First-principles data

r2SCAN+rVV10 gives V_{Bi}⁰ (6-fold site) in ScBi₃O₆ (scandium bismuth oxide) in P2₁/c, monoclinic (supercell size: 40 atoms, reference: pure elements) a ΔEf of 3.5 eV.

HSEsol gives Seᵢ⁰ in TiSn₂PtSe₈ (titanium tin platinum selenide) in P1, triclinic (24-site supercell) an average DOS within approximately ±0.4 eV of the Fermi level of 0.151 states/eV per atom.

HSE predicts that Srᵢ⁰ in Sr-In-Ga compound Sr₅InGa₅ in P6̄m2, hexagonal (supercell size: 33 atoms, reference: pure elements) (remark: doubtful: it includes the strain energy of another functional's geometry) has a ΔEf of 2.9 eV.

r²SCAN gives V_{Sr}⁰ in Sr₂InSbO₆ in C2/m, monoclinic (supercell size: 30 atoms, reference: pure elements) a ΔEf of 10.1 eV.

MACE-MPA-0 (machine-learned potential) predicts that Zr2Fe8SiGe3 in Amm2 has a speed of sound (shear waves, polycrystal) of 2.431 km/s and a Debye temperature from elastic constants of 343.4 K.

MACE-MPA-0 (machine-learned potential) predicts that the (110) surface of ordered Mg₀.₅Cd₀.₅Te in Pmn2₁, orthorhombic (film thickness 11.9 Å) has a specific surface energy of 0.2 J/m^2.

r²SCAN gives the (100) surface of AlTiTaO6 in P42nm (6.9 Å film) an IP of 8.2 eV.

GGA-PBEsol gives O_{N} (site 5 of 5) in Hf₆Zr₂CN₇ in Pmmm, orthorhombic (1 in every 14 substituted) an average DOS within approximately ±0.4 eV of the Fermi level of 0.293 states/eV per atom.

rev-vdW-DF2 predicts that tetragonal YSi₂ has an average DOS within approximately ±0.4 eV of the Fermi level of 0.457 states/eV per atom.

r²SCAN predicts that the (100) surface of Pd-Cu-Ga compound PdCuGa in I4mm, tetragonal (film thickness 6.2 Å) has a mean nearest-neighbour distance of 2.484 angstrom, a film thickness (nucleus to nucleus) of 4.596 angstrom and a closest atom–atom distance of 2.449 angstrom.

vdW-DF-cx predicts that Re substituting for Ta in Ba2LaTaO6 in R-3 (1 in 4) has a total spin magnetic moment of the cell of 2 μ_B and a largest atomic spin magnetic moment of 1.241 μ_B.

r2SCAN+D3(BJ) predicts that Sᵢ⁰ in WMoSSe₃ in R3m, rhombohedral (24-site supercell) has a maximum host-atom displacement of 1.476 angstrom.

HISS gives the (110) surface of W-Pd-Cu compound WPd₅Cu₄ in P4/mmm, tetragonal (film thickness 7.9 Å) an average DOS within approximately ±0.2 eV of the Fermi level of 0.345 states/eV per atom.

HSE predicts that wurtz-stannite Ag₂CdGeS₄ has a computed widest band gap in the vicinity of the Fermi level of 1.772 eV and a computed energy gap between occupied and unoccupied states of 1.772 eV. In the lab, Ag2CdGeS4 (orthorhombic, Pna2_1, Pna21) shows a band gap of 2.32 eV.

PET-OMat-S (machine-learned potential) gives Cs_{Ba} (10-fold site) in Ba₄OBr₆ in P6₃mc, hexagonal (1 in every 16 substituted) a substitution energy E_sub of 2.1 eV.

r²SCAN predicts that V_{Hf}⁰ (12-fold site) in Hf₄Co₇Ge₃Si₃ in R3m, rhombohedral (supercell size: 34 atoms, reference: pure elements) has a ΔEf of 3.6 eV.